First-principles data

Compound, System, Functional, Remark, "Enthalpy minus the summed enthalpies of the isolated reactants, all at 298 K [kJ/mol]"
the product complex of the gas-phase protolysis Pt(NH2)3F3 + NH3 → Pt(NH2)4F2 + HF, singlet, ωB97M-V//ωB97X-D3(BJ), not checked against measurements; spin-contaminated, -66.8